First-principles data

crystal & symmetry & case & method & 900 K Seebeck coefficient when doped to 1e+18 carriers per cubic centimeter [μV/K] & 900 K Seebeck coefficient when doped to 1e+19 carriers per cubic centimeter [μV/K] & 900 K Seebeck coefficient when doped to 1e+20 carriers per cubic centimeter [μV/K] \\
\hline
InO & No. 139 & electron carriers & r2SCAN+SOC & -417 & -228 & -82 \\